| Crystal | Symmetry | System | Method | Remark | Defect formation energy [eV] |
|---|---|---|---|---|---|
| Y8CSe3S4 | R-3m, No. 166 | point defect Y_i⁰, 32-atom cell, from the pure elements | rSCAN | doubtful: it includes the strain energy of another functional's geometry | 4.98 |
| AgBrCl | - | point defect Br_Cl⁰ in a sheet, 36-atom cell, from the pure elements | HSE06 | doubtful: it includes the strain energy of another functional's geometry | 0.05 |
| grattarolaite (Fe3PO7) | - | point defect P_Fe⁰, 33-atom cell, from the pure elements | r2SCAN | not the ground state; doubtful | -1.81 |
| Zr3Ta2AlC2 | P3m1 | neutral Zr vacancy (site 3 of 3), 32-atom cell, from the pure elements | HSE06 | doubtful: it includes the strain energy of another functional's geometry | 4.79 |
| Sc6GeSe2S3 | C2/m | neutral Se vacancy, 36-atom cell, from the pure elements | PBEsol | - | 3.63 |
| RhTeBr | - | point defect V_Te⁰ in a sheet, 36-atom cell, from the pure elements | SevenNet-0 (machine-learned potential) | doubtful | 1.97 |
| AgNbHf2 | P4/mmm, No. 123 | point defect Hf_Nb⁰, 32-atom cell, from the pure elements | HSE06 | doubtful: it includes the strain energy of another functional's geometry | 0.38 |
| Ga8P3As4Sb | Pm | neutral Ga vacancy (site 3 of 8), 32-atom cell, from the pure elements | HSE06 | doubtful: it includes the strain energy of another functional's geometry | 3.59 |